Task: estimate the PBE+SOC result for SnZnSe2 [R-3m].
Answer: density of states within about 0.2 eV of the Fermi level 0.150 states/eV per atom and mean Fermi velocity 6.088 10⁵ m/s

Task: estimate the PBE result for TiN (using the HfN cell parameters).
Answer: density of states within about 0.2 eV of the Fermi level 0.578 states/eV per atom and mean Fermi velocity 5.522 10⁵ m/s

Task: estimate the PBE result for AuCu3Sn4 [P2/m, No. 10] (biaxial ε∥ = +0.8%, (001) plane).
Answer: density of states within about 0.2 eV of the Fermi level 0.352 states/eV per atom and mean in-plane stress, positive in tension 0.637 GPa

Q: What does r²SCAN give for rutile MoO2 [P42/mnm, No. 136]?
A: The density of states within about 0.2 eV of the Fermi level is 0.210 states/eV per atom, the spin polarisation near the Fermi level is 100 % and the largest spin moment on one atom is 1.861 μB.

Q: What does TPSS give for SbTe4 [P4/mcc, No. 124] (using the NbTe4 cell parameters) (remark: doubtful)?
A: The density of states within about 0.2 eV of the Fermi level is 0.729 states/eV per atom.

Task: estimate the r2SCAN+rVV10 result for ZrSe2 [P-3m1, No. 164] (2 GPa) (remark: doubtful).
Answer: density of states within about 0.2 eV of the Fermi level 0.042 states/eV per atom

Task: estimate the PBE result for EuSrSe2 [P4/mmm, No. 123].
Answer: density of states within about 0.2 eV of the Fermi level 0.362 states/eV per atom, mean Fermi velocity 1.257 10⁵ m/s, spin polarisation near the Fermi level 87.58 % and largest spin moment on one atom 6.811 μB

Q: What does r2SCAN+SOC give for WMo [Cmmm, No. 65]?
A: The density of states within about 0.2 eV of the Fermi level is 0.466 states/eV per atom.

Q: What does PBEsol give for Cu6PbSb [P4/mmm, No. 123] (using the Ni6PbSb cell parameters)?
A: The density of states within about 0.2 eV of the Fermi level is 0.265 states/eV per atom.

Q: What does PBEsol give for Li2HfMoO4 [P-6m2, No. 187]?
A: The density of states within about 0.2 eV of the Fermi level is 0.647 states/eV per atom.

Q: What does PBEsol give for ZrHg3 [Pm-3m, No. 221]?
A: The density of states within about 0.2 eV of the Fermi level is 0.844 states/eV per atom and the mean Fermi velocity is 3.831 10⁵ m/s.

Q: What does r²SCAN give for PtNi3Si4 [P4mm]?
A: The density of states within about 0.2 eV of the Fermi level is 0.287 states/eV per atom.

Task: estimate the PBEsol result for Li4CuAsF3 [P6/mmm, No. 191] (1.5 GPa).
Answer: density of states within about 0.2 eV of the Fermi level 0.442 states/eV per atom

Task: estimate the r²SCAN result for V5C2N3 [R-3m, No. 166] (8 GPa).
Answer: density of states within about 0.2 eV of the Fermi level 0.593 states/eV per atom

Q: What does PBE+D3(BJ) give for Bi4P3Cl3 [C2/m] (-2.25% biaxial strain in the (001) plane)?
A: The density of states within about 0.2 eV of the Fermi level is 0.319 states/eV per atom, the energy relative to the unstrained cell is 4.720 meV/atom and the mean in-plane stress, positive in tension is -1.196 GPa.

Q: What does LDA give for Hf3Ti3N4 [R32] (at 16 GPa)?
A: The density of states within about 0.2 eV of the Fermi level is 0.393 states/eV per atom.

Q: What does PBEsol give for Ni4Sn3Si [Pm, No. 6] (+3% biaxial strain in (010), no Poisson relaxation)?
A: The density of states within about 0.2 eV of the Fermi level is 0.317 states/eV per atom, the energy relative to the unstrained cell is 19.99 meV/atom and the mean in-plane stress, positive in tension is 6.468 GPa.

Task: estimate the r²SCAN result for Te [Pm-3m, No. 221] (2 GPa).
Answer: density of states within about 0.2 eV of the Fermi level 0.526 states/eV per atom and mean Fermi velocity 16.45 10⁵ m/s

Q: What does r²SCAN give for Li4Pt2AgAl [R-3m, No. 166]?
A: The density of states within about 0.2 eV of the Fermi level is 0.253 states/eV per atom.

Q: What does LDA give for Hf3Co3Ge2Si [P-62m, No. 189]?
A: The density of states within about 0.2 eV of the Fermi level is 0.715 states/eV per atom.

Q: What does LAK give for TaNbCN [P4/mmm] (+2.4% biaxial strain in the (100) plane)?
A: The density of states within about 0.2 eV of the Fermi level is 0.384 states/eV per atom and the mean Fermi velocity is 8.656 10⁵ m/s.

Q: What does PBEsol give for Ti2Mo2C3 [R3m, No. 160] (biaxial ε∥ = +1%, (0001) plane)?
A: The density of states within about 0.2 eV of the Fermi level is 0.559 states/eV per atom, the energy relative to the unstrained cell is 3.682 meV/atom and the mean in-plane stress, positive in tension is 5.259 GPa.

Q: What does LDA give for Nb2Ti3N5 [I4/mmm, No. 139] (under uniaxial strain of +2% in the [100] direction)?
A: The density of states within about 0.2 eV of the Fermi level is 0.434 states/eV per atom, the energy relative to the unstrained cell is 5.284 meV/atom and the uniaxial stress, positive in tension is 8.506 GPa.

Q: What does PBEsol give for Be3Al [P-6m2, No. 187]?
A: The density of states within about 0.2 eV of the Fermi level is 0.315 states/eV per atom and the mean Fermi velocity is 8.250 10⁵ m/s.